Calculated properties

LDA run on Rh2Al3 (I4/mmm) (remark: doubtful: it includes the strain energy of another functional's geometry) finished: formation energy from the elements = -0.9 eV per atom
rVV10 run on C10H8N2 (P2_1/c, no. 14), ε_[001] = +3%, uniaxial finished: effective mass of electrons = 4.45 m_e
CHGNet 0.3.0 (machine-learned potential) run on GaRuCl6 (R-3, no. 148), (0001) in-plane biaxial strain of +3%, no out-of-plane cell relaxation finished: E(ε) − E(0) = 2.980 meV atom⁻¹, average in-plane stress (tensile positive) = 0.691 GPa
r2SCAN run on FeCr3S4 (I-42m, no. 121) (remark: doubtful: the cell isn't fully relaxed) finished: formation energy from the elements = -0.6 eV per atom